At the PBE+D3(BJ) level, WSeS (#187) (-0.75% uniaxial strain parallel to [11-20]) shows a unit-cell parameter c of 24.97 Å, a density ρ of 8.816 g/cm3, an avg. NN distance rNN of 2.459 Å, a minimum first-shell distance around S of 2.409 Å, a longest S–X distance (X = first-shell neighbor) of 2.422 Å and a mean transverse normal strain of 0.123 %.
At the PBEsol level, HgS (#186) (biaxially strained by -1% in the (10-10) plane) shows a unit-cell parameter c of 13.46 Å, a density ρ of 7.627 g/cm3, an avg. NN distance rNN of 2.540 Å, a minimum first-shell distance around S of 2.540 Å, a longest S–X distance (X = first-shell neighbor) of 2.552 Å and a strain along the (10-10) plane normal of 1.193 %. When unstrained HgS (cinnabar, P3121) is measured, the density is 8.05 g/cm³ (single crystal).